First-principles data

Rb3TeO3F3 (R3) by SevenNet-l3i5 (machine-learned potential) => shear modulus (Hill average) 11.66 GPa, Young's modulus (Hill average) 30.97 GPa, elastic constant C11 47.60 GPa, elastic constant C12 26.80 GPa, elastic constant C13 22.67 GPa, elastic constant C33 34.98 GPa
SbAlCl6 (C2/m), under biaxial strain of -1% in the (010) plane by HSE06+D3 => longest distance from Sb to its first shell of neighbours 2.317 Å, strain normal to the (010) plane 1.446 %
Ti2NbVSi4 (Pmmm), under biaxial strain of -3% in the (010) plane by OFR2 => density of states within about 0.2 eV of the Fermi level 0.447 states/eV per atom, energy relative to the unstrained cell 31.21 meV/atom, mean in-plane stress, positive in tension -12.65 GPa
Ni5AuAgIn5 (Cm) by DFT (PBEsol) => lattice constant a 8.946 Å, lattice constant b 5.329 Å, lattice constant c 8.714 Å, density 9.372 g/cm³, mean distance to the nearest neighbour 2.583 Å, β of the conventional cell 90.25 °